First-principles data

| Crystal | System | Functional | W···N separation in the bond undergoing cleavage [Å] | Mayer bond order (MBO) of the W–N bond being broken | H···N separation in the bond undergoing cleavage [Å] | Mayer bond order (MBO) of the H–N bond being broken | Bond-forming W···N distance [Å] | Mayer bond order between the bond-forming W and N atoms |
|---|---|---|---|---|---|---|---|---|
| the transition state of the gas-phase protolysis W((CH3)3CN)2(N(CH3)2)2 + N2H4 → W((CH3)3CN)2(N(CH3)2)(NH2NH) + HN(CH3)2 | singlet path | ωB97X-D3(BJ) | 2.19 | 0.64 | 1.28 | 0.48 | 2.26 | 0.65 |